DFT results

* TiSnS<sub>4</sub> in Imma, (110) surface plane, 5.1 Å film: HSE06 ionisation energy 6.67 eV